Calculated properties

Compound & Case & Method & Remark & Result \\
\hline
hexagonal SiC (4H, P6₃mc) containing 7.6×10²⁰ Tl atoms/cm³ in place of 1.56% of the Si atoms & periodic array of neutral dopants, site beside 4 C (hexagonal), at the undoped r2SCAN lattice, site symmetry 3m, no spin-orbit coupling & HSE06 on r²SCAN geometries & not checked against measurements; another form is close in energy, and other methods may prefer it; the valence band edge is ill-defined & calculated mean energy of the lowest minority-spin impurity band in the gap above the valence band edge 0.12 eV; calculated E$_{min}$(IB, minority spin) − E$_{VBM}$ for the lowest in-gap impurity band -0.01 eV; calculated top of the lowest impurity band in the minority-spin channel in the band gap, measured from the valence band maximum 0.55 eV; filling of the lowest minority-spin dopant-induced band in the energy gap 76 %; fraction on Tl of the lowest minority-spin impurity band in the gap 15 %; contribution of the neighbors of Tl to the lowest minority-spin impurity band in the gap 32 % \\
cubic BN (F-43m) with Cd on 6.25% of the B sites (5.3×10²¹ cm⁻³) & periodic array of neutral dopants, at the undoped r2SCAN lattice, no spin-orbit coupling & HSE06 on r²SCAN geometries & not checked against measurements; its carriers are neither clearly free nor bound; the valence band edge is ill-defined & calculated mean energy of the lowest minority-spin impurity band in the gap above the valence band edge 0.38 eV; calculated E$_{min}$(IB, minority spin) − E$_{VBM}$ for the lowest in-gap impurity band 0.14 eV; calculated top of the lowest impurity band in the minority-spin channel in the band gap, measured from the valence band maximum 1.21 eV; filling of the lowest minority-spin dopant-induced band in the energy gap 96 %; fraction on Cd of the lowest minority-spin impurity band in the gap 24 %; contribution of the neighbors of Cd to the lowest minority-spin impurity band in the gap 48 % \\